## Hg7 S16 Sr1 Zn8(321) surface in P1, #1
r²SCAN results
surface energy: 0.29 J/m²

## Ag2 Li6 Sn1 in R-3m, #166
r2SCAN+rVV10 results
elongation of the equilibrium shape: 1
flatness of the equilibrium shape: 1.023
share of the equilibrium shape on its main form of face: 25 %
mean surface energy of the equilibrium shape: 0.71 J/m²
formation energy of a 5 nm particle: -0.146 eV per atom
sphericity of the equilibrium shape: 0.97

## Ga1 O3 Sc1 in C2/m, #12
r²SCAN results
volume: 11.8 Å³ per atom

## Cu1 In1 Mg1 Te3 in I-42d, #122
HSE results
energy of formation: -0.62 eV per atom

## As4 Hf1 Ta4(210) surface in I4/m, #87
r²SCAN results
work function: 4.09 eV

## Ga4 Ni1 Y1(112) surface in Cmcm, #63
r²SCAN results
adsorption energy of H by r2SCAN: -0.53 eV
adsorption energy of N by r2SCAN: -0.47 eV
adsorption energy of H less that of N by r2SCAN: -0.06 eV

## Gd7 Nb8 O32 Sc1 in C2, #5
r²SCAN results
volume: 12.5 Å³ per atom

## Hg1 Se3 Zn2 in Cc, #9
r2SCAN+D4 results
volume: 24.5 Å³ per atom

## YAM (YAM), (001) surface
r²SCAN results
surface energy: 1.40 J/m²

## Br2 Cl1 Nb1 O1 in C2, #5, W on the Nb site
the study of a defect in HSE06 (with r2SCAN+rVV10's lattice and size correction) results
defect's acceptor level by HSE06, above the valence-band top: 3.00 eV
defect's deepest level by HSE06, from the nearer band edge: 1.59 eV
dopant donor level below the conduction-band bottom, by HSE06: 1.59 eV

## SrAs2O6 in P63/mcm
r²SCAN results
density: 4.94 g/cm³
energy above competing phases: -94 meV/atom
cohesive energy: 4.67 eV/atom

## BaYCuSe3 in Cmcm
HSE results
calculated least direct gap: 2.09 eV
calculated band gap with spin-orbit coupling: 1.68 eV

## barium tetratitanate in Pmmn, #59
the study of doping limits (r2SCAN, against HSE06's band edges) results
n-type doping limit below the conduction-band bottom: 0.42 eV

## Ca1 O24 Pb7 Ti8 in Pm-3m, #221
HSE results
calculated band gap with spin-orbit coupling: 2.66 eV
density: 7.82 g/cm³
energy above competing phases: 49 meV/atom

## Ba1 In2 Sb4 in P2_1/c, #14
r2SCAN+rVV10 results
net moment: 0.00 μB per atom

## C1 Ge3 Nb5(11-20) surface in P6_3/mcm, #193
r²SCAN results
surface energy: 2.10 J/m²